Calculated properties

Crystal & Space group & System & Method & Remark & Result \\
\hline
substitutional Zn at a site 2.2 Å below the Ir(111) surface & - & - & r2SCAN+rVV10 on rescaled rev-vdW-DF2 geometries & the same calculation in rev-vdW-DF2 missed its lab check on pure metals & E$_{sub}$ (Zn replacing Ir, solid Zn and Ir as references) -0.43 eV; E$_{seg}$ (vs. equivalent site 4.4 Å deep, negative when this site is preferred) -0.48 eV \\
an N dangling bond (backed by two Si and one Ga) near the interface of Si3N4 on the polar faces of Al0.25Ga0.75N & - & 1.1 Å into the amorphous Si3N4 from interface 1, the metal face, (0001), of Al0.25Ga0.75N against Si3N4, total charge 0, reaction: N• + H2 → N-H + H & HISS + transition-state theory with a kT/h prefactor & one path at one site in one model; the released atom ends up bonded, not free; not checked against measurements & order of magnitude, log10(k/s⁻¹), of the forward rate with zero-point vibrational energy correction at 125 °C 11.0; order of magnitude, log10(k/s⁻¹), of the forward rate with zero-point vibrational energy correction at 400 °C 12.0; zero-point-corrected log10 of the reverse reaction rate in s⁻¹ at 125 °C -12.6; zero-point-corrected log10 of the reverse reaction rate in s⁻¹ at 400 °C -2.0 \\
gas-phase reaction BH2OCH(CH2N(CH3)2)(CH3) → BH2OCHCH2N(CH3)2 + CH3 & - & - & a collision-limit estimate on ωB97M-V//PBE0-D3(BJ) with Lindemann falloff & not checked against measurements & lg(k$_{upper}$ / s⁻¹) at 300 °C, 100 Pa of N$_2$ -12.2 \\
reaction in which H$_2$O$_2$ oxidizes the Si-Si bond of the silicon model cluster SiH(SiH$_3$)$_2$-SiH$_3$ in water & - & 3 further explicit waters, etchant at 1 mol/L, multistep oxidation & ωB97M-V/SMD//B3LYP-D4 & this method missed its lab check; in ωB97M-V/SMD it lies below a neighboring minimum, so is no barrier from that side & G$_{rel}$ of the 1st TS (Si–O formation with 2-fold H transfer, 25 °C, separated reactants as reference) 101.4 kJ mol⁻¹ \\
carbon & Fd-3m & hydrogen–vacancy defect pair ($\mathrm{H_{i}}$–$\mathrm{v_{C}}$), charge -1, C3v symmetry, atom: the defect's H, with 1 C as neighbours & r2SCAN & - & highest local vibrational mode (LVM) frequency with only this atom allowed to move 2964 cm^-1; middle principal Einstein frequency of the atom with the rest of the lattice held fixed 1283 cm^-1; lowest vibrational wavenumber from the single-atom partial Hessian (all other atoms frozen) 1270 cm^-1 \\
Si(111) surface with each topmost Si atom bonded to one H atom & - & etch step (*Si)SiI3 → *SiI + SiI2(g) (SiI2 leaving), 1.15 nm² cell & transition-state theory on RPBE//r2SCAN+rVV10 & r2SCAN+rVV10 missed its lab check on barriers & base-10 logarithm of the rate constant k (s⁻¹) for crossing the activation barrier at 25 °C -8.5; base-10 logarithm of the rate constant k (s⁻¹) for crossing the activation barrier at 250 °C 0.7; base-10 logarithm of the rate constant k (s⁻¹) for crossing the activation barrier at 600 °C 5.6 \\
rock-salt magnesium oxide & - & interstitial oxygen ($\mathrm{O_{i}}$), charge +1, spin 1/2, about C2h symmetry, nucleus: O with 6 Mg at 2.09 to 2.17 Å, 2.43 Å from the atom with the most spin, mean of 2 alike & r2SCAN on HSE06 geometries & - & oxygen-17 quadrupole coupling constant (QCC) -0.33 MHz; net unpaired spin inside the atomic Voronoi polyhedron 0.057 electrons \\
thermal ALD of RuAl on Al-terminated RuAl(100) from Ru(acac)2(CO)2, then Al(C2H5)3 & - & doses: 10 Pa for 2 s then 100 Pa for 10 s, with 5 s purges, acac: acetylacetonate & a mean-field microkinetic model on RPBE//rev-vdW-DF2 (worse than guessing on published processes) & this model missed its lab check; the model has no sink for the precursor's carbon, so any that stays limits growth; no growth of RuAl, with solid Al2O3 favoured; that may be false, as this functional puts deposition too far uphill & net growth per cycle of aluminum at a deposition temperature of 300 °C 0.00 atoms/nm²; net growth per cycle of ruthenium at a deposition temperature of 300 °C 0.00 atoms/nm² \\
Sc-doped antipolar o-ZrO$_2$ (Pbca), Sc on 6.25% of cation sites, 1.56% compensating and 1.56% uncompensated V_O as fractions of O sites & - & stress-free, one quasi-random Zr30Sc2O62 cell & PBEsol & not checked against measurements & relative energy (polar Pca2_1 phase = 0) -7.4 meV per formula unit \\
amorphous oxide with a metal composition of In:Ga:Zn = 1:1:4 & - & O atom (bonded to 2 In and 1 Zn; to 2 In and 2 Zn without the defect; 2.98 Å from the defect) at an O vacancy (charge 0; the missing O was bonded to 1 In and 3 Zn; nearest metals Zn at 1.5 Å, Zn at 1.7 Å, Zn at 1.8 Å, In at 2.3 Å and Zn at 3.3 Å) & r2SCAN & such values missed their lab check; a learned potential made the glass & ¹⁷O C_Q -2.94 MHz; quadrupolar asymmetry 0.71 \\
HfZrO4 & Pc & Ti on Hf's site, an ordered alloy, in its lowest form at each charge & HSE06 & the supercell may bias an open shell's anisotropy; not checked against measurements & slope of defect formation energy vs. (001) biaxial tensile strain, charge state -1, Fermi level at VBM 30 meV/%; strain derivative of the defect formation energy under uniaxial tension along [100], charge state -1, Fermi level at the VBM 32 meV/% \\
α-quartz SiO2 & P3221 & Ge on Si's site next to a vacancy of O, charge +1, spin 1/2, about C1 symmetry, nucleus: O with 1 Si at 1.61 Å and 1 Ge at 1.75 Å, 1.75 Å from the atom with the most spin, the 2nd highest in isotropic coupling's size of 3 such & HSE06 & this charge is never the stable one & p-orbital spin population in the atom's PAW sphere 0.055 electrons \\
molybdenum disilicide & I4/mmm & neutral missing molybdenum atom ($\mathrm{v_{Mo}}$) & r2SCAN & not checked against measurements; may not be converged with the cell's size & E$_f$ (bulk Mo reference) 3.99 eV \\
gas-phase reaction TiCpI3 → TiCpI2 + I & - & - & a collision-limit estimate on ωB97M-V//PBE0-D3(BJ) & not checked against measurements; unsure, as CCSD(T) disagrees & log10 of the upper limit to the high-pressure-limit rate constant (s⁻¹) at 200 °C -0.8; log10 of the upper limit to the high-pressure-limit rate constant (s⁻¹) at 300 °C 2.5; log10 of the upper limit to the high-pressure-limit rate constant (s⁻¹) at 400 °C 4.8 \\
hexagonal cadmium selenide & - & silicon replacing selenium ($\mathrm{Si_{Se}}$) & HSE06 & - & distance between Si and its nearest neighbor Cd in the 0 charge state 2.56 Å; displacement of Si from the lattice site in charge state 0 0.06 Å; distance between Si and its nearest neighbor Cd in the -1 charge state 2.51 Å; displacement of Si from the lattice site in charge state -1 0.07 Å \\
pristine (-111) facet of monoclinic-phase HfO$_2$ & - & ordered monolayer of the thiol C11H24OS (R-SH → RS* + H*, R = 11-hydroxyundecyl, H* on a surface anion), 2.29 molecules per nm², 1 per cell & optB88-vdW on rev-vdW-DF2 geometries & this kind of calculation missed its lab check; such changes were mostly too negative & ΔΦ (vacuum level shift, no band bending) -1.39 eV \\
calcium- and hafnium-codoped wurtzite AlN, with 12.5% and 12.5% of cation sites occupied, respectively & - & stress-free, one quasi-random Al36Ca6Hf6N48 cell & HSE06 & - & low-frequency dielectric constant for E ⊥ c, clamped cell 9.12; static relative permittivity ε$_r$ along c at constant strain 11.60 \\
gas-phase dissociation HfCp(OMe)2⁺ → HfCp(OMe) + OCH3⁺ (rearranged) & - & - & ωB97M-V//ωB97X-D3(BJ) & not checked against measurements; spin-contaminated & E$_{diss}$ at 0 K 6.48 eV \\
gas-phase dissociation GaH(OMe)⁺ → GaH⁺ + OCH3 & - & - & ωB97M-V//ωB97X-D3(BJ) & not checked against measurements & E$_{diss}$ at 0 K 3.60 eV \\
aqueous-phase Si–N bond breaking by HF in silicon nitride modeled by the Si(OH)$_3$-NHSiH$_3$ cluster & - & 3 further explicit waters, etchant at 1 mol/L, associative path & B3LYP-D4/C-PCM & this method missed its lab check; ωB97M-V's Si-N barriers are far below those from measured etch rates & free energy difference at 25 °C between the two points that fix the ωB97M-V barrier (upper minus lower) 47.9 kJ mol⁻¹ \\
interstitial Pb atom in fluorinated silicate glass (SiOF) containing 7% F & - & charge +1, mean over cells & r2SCAN & the glass is a bond-switching model & Pb Bader charge, initial configuration of migration 0.90 e; total spin magnetic moment at the initial NEB endpoint 1 Bohr magnetons; distance from Pb to its nearest atom at the start of migration 2.65 Å; strain energy of the amorphous host at the initial state of the hop 0.36 eV \\
gaseous Mo(CO)4(NH3) & - & name: amminetetracarbonylmolybdenum & ωB97M-V without VV10//ωB97X-D3(BJ) & not checked against measurements & mean static electronic polarisability 17.9 Å^3 \\
cluster of 3 Mn atoms on the bare TiN(100) surface & - & lowest heaped or upright form & r2SCAN+rVV10 & - & r$_{min}$(Mn-Mn) within the cluster 2.52 Å; shortest bond length to surface N 1.92 Å; sum of the Bader charges of the cluster atoms 0.27 e; Hirshfeld-partitioned net spin moment on the supported cluster 3.8 Bohr magnetons; energy to detach the cluster from the support with its shape held frozen (positive if bound) 4.49 eV \\
interstitial F in amorphous In-Ga-Zn oxide (In:Ga:Zn = 1:3:2) & - & Fermi level at the conduction band minimum, against ½F2 & r2SCAN & a learned potential made the glass; not checked against measurements & root-mean-square deviation of the formation energy from its site average, charge -1 0.21 eV \\
gas-phase dissociative ionization e⁻ + InMe2(dmae) → InMe(dmae) + CH3⁺ + 2 e⁻ & - & dmae: 2-dimethylaminoethoxo & PBE0-D3(BJ)//ωB97X-D3(BJ) & not checked against measurements & thermochemical threshold at 0 K 12.65 eV \\
low-density a-InGaZnO$_4$ model with ρ = 4.75 g·cm⁻³ & - & Ga atom (with a share of the trapped electrons; neighbours O at 1.87, 1.89 and 1.94 Å; nearest metal Ga at 2.42 Å; 3.14 Å from the defect) at interstitial H (charge -1; as a hydroxyl; nearest metals Ga at 2.4 Å, Zn at 2.6 Å, In at 2.6 Å, Ga at 3.0 Å and Ga at 3.1 Å) & r2SCAN ΔSCF & not checked against measurements; a learned potential made the glass; metals trap two of the electrons, and in HSE06 such forms are almost never as stable as charge +1; includes a lasting rearrangement of the glass; without the cell's charged background, about 0.2 eV higher per unit of positive charge & Ga 2p core-level binding energy shift relative to the Ga average in the defect-free film -0.53 eV \\
wurtzite Ga0.75Sc0.25N with Al on 50% of the cation sites & - & stress-free, one quasi-random Al24Sc12Ga12N48 cell & PBEsol & not checked against measurements & longitudinal wave velocity along the c axis at constant electric displacement 8.24 km s⁻¹ \\
lone platinum atom on a free-standing one-layer 1H-MoTe$_2$ membrane with one vacant Te column (two Te atoms missing) & - & - & r2SCAN+rVV10 & this method missed its lab check & E$_b$ at the lowest-energy site, relative to the free atom (positive = bound) 6.10 eV; transition-state energy for penetration relative to the free atom -5.09 eV; relative energy of the deepest site (zero: Pt atom in its bulk) 0.01 eV; E$_{TS}$ for penetration vs. bulk Pt 1.02 eV; energy relative to an adatom on the pristine sheet at its deepest site -2.47 eV; transition-state energy of through-layer migration, adatom on the pristine layer as reference -1.46 eV \\
amorphous In-Zn oxide (In:Zn = 5:1) & - & O atom (neighbours In at 2.14 Å (which has 6 O), In at 2.21 Å (5 O), In at 2.27 Å (5 O), In at 2.36 Å (5 O); 1.92 Å from the defect) at an O vacancy (charge +2; the missing O was bonded to 2 In and 1 Zn; nearest metals In at 1.9 Å, Zn at 2.0 Å, In at 2.2 Å, In at 3.0 Å and In at 3.2 Å) & r2SCAN & such values missed their lab check; a learned potential made the glass; the structure isn't a minimum in HSE06 & ¹⁷O C_Q -1.67 MHz; quadrupolar asymmetry 0.30 \\
gaseous ScCl3(PH3) & - & name: trichloro(phosphine)scandium & binary-encounter-Bethe (BEB) theory on Hartree-Fock orbitals with an ωB97M-V threshold & not checked against measurements; Hartree-Fock's electronic state may differ from DFT's & total electron impact ionisation cross-section at 100 eV 16.0 Å²; total electron impact ionisation cross-section at 200 eV 12.3 Å²; total electron impact ionisation cross-section at 500 eV 7.08 Å²; total electron impact ionisation cross-section at 1000 eV 4.25 Å² \\
gaseous BH3(OH2) & - & name: aquatrihydridoboron & CCSD(T)//ωB97X-D3(BJ) & not checked against measurements; the ion is at best metastable & VDE (fragmented anion, loosely held together) 0.50 eV \\
SiHOC(CF$_3$)(CHC(CF$_3$)(O))(a) → SiOC(CF$_3$)(CHC(CF$_3$)(O))(a) + H(a) on rhodium(111) & - & - & harmonic transition-state theory on RPBE//rev-vdW-DF2 & - & log10(k$_f$/s⁻¹) at 200 °C 12.2; log10(k$_f$/s⁻¹) at 300 °C 12.4; log10(k$_f$/s⁻¹) at 400 °C 12.5; log10 of the reverse rate constant in s⁻¹ at 300 °C, per site at unit coverages 10.8 \\